DFT results

Q: What does DFT (r2SCAN) give for TiB2 (titanium diboride) (P6/mmm, No. 191) (AlB2 prototype, [0001] tensile loading, all other stresses zero) (remark: this method missed its lab check; in r2SCAN an instability sets in before the peak)?
A: The ideal tensile strength (first peak of the true stress) is 63.6 GPa and the ratio of the ideal strength to the Young's modulus is 0.145.

Task: estimate the DFT (r2SCAN) result for the Σ43 (335)[1-10] symmetric tilt grain boundary in fcc Cu (mode I loading normal to the GB, 0 K, lateral lattice clamped, bicrystal with 44 sites, narrowest span 2.5 Å, interboundary distance 12 Å, 450 eV cutoff) (remark: not checked against measurements; the cell's two boundaries interact; usually a few % past an instability).
Answer: ideal tensile strength (the highest normal stress) 18.1 GPa

Q: What does DFT (r2SCAN) give for an ordered alloy with Si on 1 of 16 W sites in W (Im-3m) (neutral W15Si cell of symmetry Pm-3m, in tension along [100], other stresses relaxed) (remark: not checked against measurements; earlier instabilities weren't tested)?
A: The ideal tensile strength (first peak of the true stress) is 26.6 GPa, the engineering tensile strain at the peak stress is 14 % and the change in the ideal tensile strength from the pure host's is -17.6 %.

Task: estimate the DFT (r2SCAN) result for BAs (boron arsenide) (F-43m, No. 216) ([100] tensile test at a constant confining pressure of 4 GPa, other stresses relaxed, stress and strain measured from the hydrostatically compressed state) (remark: not checked against measurements).
Answer: ideal tensile strength (first peak of the true stress) 58.1 GPa and engineering tensile strain at the peak stress 32.5 %

Q: What does DFT (r2SCAN) give for BeO (beryllium oxide) (P6_3mc, No. 186) (wurtzite, uniaxial tension along [10-10], all other stress components relaxed) (remark: this method missed its lab check)?
A: The ideal tensile strength (first peak of the true stress) is 38.3 GPa and the ratio of the ideal strength to the Young's modulus is 0.093.

Task: estimate the DFT (r2SCAN) result for an ordered alloy with Te substituting for 1 of 16 Mo atoms in Mo (molybdenum) (Im-3m, No. 229) (uncharged Mo15Te ordered cell, symmetry Pm-3m, pulled along [100] under uniaxial stress) (remark: not checked against measurements; earlier instabilities weren't tested).
Answer: ideal tensile strength (first peak of the true stress) 23.6 GPa, engineering tensile strain at the peak stress 13.4 % and change in the ideal tensile strength from the pure host's -25.1 %

Q: What does DFT (r2SCAN) give for a Σ9 (221)[1-10] symmetric tilt grain boundary in face-centred cubic Ir with Th replacing Ir at the boundary (one Th atom per 0.45 nm² of GB area, tension normal to the GB at 0 K, lateral lattice parameters fixed, 76-site bicrystal, minimum width 5.4 Å, GB spacing 13 Å) (remark: not checked against measurements; a rearranged structure's, as it gave way in part first, so it may depend much on the loading steps; usually a few % past an instability)?
A: The ideal tensile strength (the highest normal stress) is 21.4 GPa.

Task: estimate the DFT-PBEsol result for GaSb (F-43m) (in tension along [111], other stresses relaxed) (remark: the same calculation in r2SCAN missed its lab check; in r2SCAN an instability sets in before the peak).
Answer: ideal tensile strength (first peak of the true stress) 9.87 GPa

Q: What does HSE06 on r²SCAN geometries give for CrSi2 (chromium disilicide) (P6_222, No. 180) (C40 structure, uniaxial tension along [10-10], all other stress components relaxed) (remark: the same calculation in r2SCAN missed its lab check)?
A: The ideal tensile strength (estimated at r2SCAN's peak strain) is 28.2 GPa.

Task: estimate the RPBE result for Mo2C (Pbcn) (ζ-Fe2N-type structure, axes a < c < b, in tension along [100], other stresses relaxed) (remark: the same calculation in r2SCAN missed its lab check).
Answer: ideal tensile strength (first peak of the true stress) 22.3 GPa

Task: estimate the RPBE result for SiC (silicon carbide) (P6_3mc, No. 186) (wurtzite, uniaxial tension along [2-1-10], all other stress components relaxed) (remark: the same calculation in r2SCAN missed its lab check).
Answer: ideal tensile strength (first peak of the true stress) 55.4 GPa

Task: estimate the DFT-PBEsol result for Pt2Si (diplatinum silicide) (I4/mmm, No. 139) (tensile axis ∥ [001], all other σ_ij = 0) (remark: the same calculation in r2SCAN missed its lab check; in r2SCAN an instability sets in before the peak).
Answer: ideal tensile strength (first peak of the true stress) 34.4 GPa

Q: What does DFT-PBEsol give for Hf (hafnium) (P6_3/mmc, No. 194) (tensile axis ∥ [2-1-10], all other σ_ij = 0) (remark: the same calculation in r2SCAN missed its lab check)?
A: The ideal tensile strength (first peak of the true stress) is 5.34 GPa.

Task: estimate the RPBE result for BN (P63mc) (wurtzite structure, in tension along [2-1-10], other stresses relaxed) (remark: the same calculation in r2SCAN missed its lab check; in r2SCAN an instability sets in before the peak).
Answer: ideal tensile strength (first peak of the true stress) 86.3 GPa

Q: What does DFT-PBEsol give for Zr substituting for Al at the Σ5 (210)[001] symmetric tilt grain boundary in CsCl-type NiAl (one Zr atom per 0.37 nm² of GB area, tension normal to the GB at 0 K, lateral lattice parameters fixed, 88-site bicrystal, minimum width 5.7 Å, GB spacing 14 Å) (remark: not checked against measurements; usually a few % past an instability)?
A: The ideal tensile strength (the highest normal stress) is 19.6 GPa.

Q: What does DFT-PBEsol give for BeSe (beryllium selenide) (F-43m, No. 216) (tensile axis ∥ [100], all other σ_ij = 0) (remark: the same calculation in r2SCAN missed its lab check; in r2SCAN an instability sets in before the peak)?
A: The ideal tensile strength (first peak of the true stress) is 35.3 GPa.